First-principles data

With r2SCAN, we obtain for orthorhombic Ca2Ni6P5 [Pmmn, no. 59] (remark: the crystal is unstable) an energy released on reaction with solid magnesium of 3.32 eV per Mg atom. With r2SCAN, we obtain for orthorhombic Mg2ScO3 [Immm, no. 71] (remark: the crystal is unstable) an energy released on reaction with solid magnesium of 0.04 eV per Mg atom. Calculations on tetragonal Cr4Al [I4/m, no. 87] with r2SCAN yield an energy released on reaction with solid magnesium of 0.00 eV per Mg atom and a relative mass increase Δm/m_0 for the first Mg uptake step of 0.0 %. Calculations on cubic Sc3InO [Pm-3m, no. 221] with r2SCAN yield an energy released on reaction with solid magnesium of 0.00 eV per Mg atom and a relative mass increase Δm/m_0 for the first Mg uptake step of 0.0 %.